Computed values

Calculations on Cr1 Mn1 Ti1 V1 (110) (P4mm) (4.1 Å thick film) with DFT-r2SCAN yield a mean nearest-neighbour distance of 2.281 Å.
Calculations on the (110) surface of Sr2MgAu (P4/mmm) (10.8 Å film) with DFT-r2SCAN yield a mean nearest-neighbour distance of 3.246 Å, a slab thickness between the outermost nuclei of 8.381 Å and a smallest interatomic separation of 3.117 Å.
Calculations on the (10-10) surface of Sr2Ni3 (P-3m1) (3.5 Å film) with DFT-r2SCAN yield a mean nearest-neighbour distance of 2.476 Å, a slab thickness between the outermost nuclei of 2.185 Å and a smallest interatomic separation of 2.259 Å.
With DFT-HSE06, we obtain for the (010) surface of Hg2ZnTe3 (Cc) (13.5 Å film) a mean nearest-neighbour distance of 2.690 Å, a slab thickness between the outermost nuclei of 11.94 Å and a smallest interatomic separation of 2.591 Å.
With DFT-r2SCAN, we obtain for S2 Si1 Te3 Y6 (010) (C2/m) (12.2 Å thick film) a mean nearest-neighbour distance of 2.832 Å, a slab thickness between the outermost nuclei of 10.85 Å and a smallest interatomic separation of 2.702 Å.
Calculations on Ag1 F1 Ra1 S1 (100) (P4/nmm) (6.4 Å thick film) with DFT-HSE06 yield a mean nearest-neighbour distance of 2.547 Å, a slab thickness between the outermost nuclei of 4.774 Å and a smallest interatomic separation of 2.414 Å.
Calculations on the (11-20) surface of Pt2AgB (R3m) (4.5 Å film) with DFT-r2SCAN yield a mean nearest-neighbour distance of 2.215 Å, a slab thickness between the outermost nuclei of 3.270 Å and a smallest interatomic separation of 1.968 Å.
With DFT-HSE06, we obtain for Al1 Po2 Tl1 (100) (I4/mcm) (8.6 Å thick film) a mean nearest-neighbour distance of 2.924 Å, a slab thickness between the outermost nuclei of 7.427 Å and a smallest interatomic separation of 2.712 Å.
Calculations on Cr1 Hf2 Si2 (100) (P4/mbm) (16.0 Å thick film) with DFT-PBEsol yield a mean nearest-neighbour distance of 2.513 Å, a slab thickness between the outermost nuclei of 14.88 Å and a smallest interatomic separation of 2.399 Å.
With DFT-r2SCAN, we obtain for Cu1 S2 Y1 (11$\bar{2}$0) (P3m1) (3.9 Å thick film) a mean nearest-neighbour distance of 2.324 Å, a slab thickness between the outermost nuclei of 2.521 Å and a smallest interatomic separation of 2.234 Å.
With DFT-PBEsol, we obtain for the (10-10) surface of GdCuCd (P-62m) (19.2 Å film) a mean nearest-neighbour distance of 2.783 Å, a slab thickness between the outermost nuclei of 17.72 Å and a smallest interatomic separation of 2.675 Å.
Calculations on Bi4 S1 Y5 (001) (I4/m) (9.2 Å thick film) with DFT-r2SCAN yield a mean nearest-neighbour distance of 2.979 Å, a slab thickness between the outermost nuclei of 6.627 Å and a smallest interatomic separation of 2.783 Å.
With DFT-r2SCAN, we obtain for As1 N2 S2 Y6 (110) (C2/m) (15.9 Å thick film) a mean nearest-neighbour distance of 2.464 Å, a slab thickness between the outermost nuclei of 14.80 Å and a smallest interatomic separation of 2.174 Å.
Calculations on Au1 Bi2 Ca1 (101) (P4/nmm) (12.6 Å thick film) with DFT-r2SCAN yield a mean nearest-neighbour distance of 2.973 Å, a slab thickness between the outermost nuclei of 12.58 Å and a smallest interatomic separation of 2.798 Å.
Calculations on Al5 Mn1 Pd4 (110) (P4/mmm) (8.5 Å thick film) with DFT-PBEsol yield a mean nearest-neighbour distance of 2.549 Å, a slab thickness between the outermost nuclei of 6.599 Å and a smallest interatomic separation of 2.467 Å.
Calculations on Ga1 Mg2 Pt1 Sr1 (100) (I4mm) (8.7 Å thick film) with DFT-r2SCAN yield a mean nearest-neighbour distance of 2.687 Å, a slab thickness between the outermost nuclei of 6.666 Å and a smallest interatomic separation of 2.419 Å.
With DFT-r2SCAN, we obtain for Bi1 N1 Sr3 (11$\bar{2}$0) (P6$_{3}$/mmc) (10.9 Å thick film) a mean nearest-neighbour distance of 2.703 Å, a slab thickness between the outermost nuclei of 10.37 Å and a smallest interatomic separation of 2.421 Å.
Calculations on Cr1 Ir3 (001) (Pmmn) (9.3 Å thick film) with DFT-r2SCAN yield a mean nearest-neighbour distance of 2.595 Å, a slab thickness between the outermost nuclei of 7.538 Å and a smallest interatomic separation of 2.561 Å.
Calculations on the (110) surface of Ti2CrCo (P4/mmm) (10.4 Å film) with DFT-r2SCAN (remark: doubtful) yield a mean nearest-neighbour distance of 2.534 Å, a slab thickness between the outermost nuclei of 8.613 Å and a smallest interatomic separation of 2.440 Å.
With DFT-HSE06, we obtain for ordered AlAs$_{0.6}$Sb$_{0.4}$ (010) (Cm) (4.2 Å thick film) a mean nearest-neighbour distance of 2.440 Å, a slab thickness between the outermost nuclei of 3.105 Å and a smallest interatomic separation of 2.386 Å.
With DFT-r2SCAN, we obtain for Ni1 Ru4 Zr5 (101) (P4/mmm) (9.5 Å thick film) a mean nearest-neighbour distance of 2.627 Å, a slab thickness between the outermost nuclei of 8.573 Å and a smallest interatomic separation of 2.498 Å.
With DFT-PBEsol, we obtain for Be1 K2 O2 (010) (P2$_{1}$/c) (5.7 Å thick film) a mean nearest-neighbour distance of 1.890 Å, a slab thickness between the outermost nuclei of 5.327 Å and a smallest interatomic separation of 1.484 Å.
With r2SCAN+D3(BJ), we obtain for a sheet of ordered W$_{0.5}$Mo$_{0.5}$S$_{0.5}$Se$_{1.5}$ (P2$_{1}$/m) (1 monolayer) a mean nearest-neighbour distance of 2.464 Å, a thickness d from the bottommost to the topmost atom of 3.376 Å, a length of lattice vector a of 3.272 Å and a b-axis lattice constant of 5.662 Å.
Calculations on Ir2 O6 Y1 (11$\bar{2}$0) (P$\bar{3}$1m) (7.8 Å thick film) with DFT-r2SCAN (remark: not the ground state) yield a mean nearest-neighbour distance of 1.961 Å, a slab thickness between the outermost nuclei of 7.059 Å and a smallest interatomic separation of 1.844 Å.